Simulation summary

| Formula | Space group | Method | Result |
|---|---|---|---|
| LiYTl2 | Fm-3m | r²SCAN | 300 K resistivity of 8-nm-wide square nanowires calculated with the r²SCAN functional 33.9 μΩ-cm |
| LiBaP | P-6m2 | r²SCAN+rVV10 | low-frequency dielectric constant 20.4 |